low-density amorphous InGaZnO4 (5.24 g/cm³), O atom (bonded to 1 Ga and 2 Zn; 3.91 Å from the defect) at interstitial H (charge -1; as a hydroxyl; nearest metals Zn at 2.3 Å, Zn at 2.6 Å, In at 2.9 Å, In at 3.0 Å and In at 3.3 Å) by r2SCAN meta-GGA (remark: such values missed their lab check; a learned potential made the glass; metals trap two of the electrons, and in HSE06 such forms are almost never as stable as charge +1) -> ¹⁷O quadrupolar coupling constant C_Q 4.21 MHz, ηQ 0.61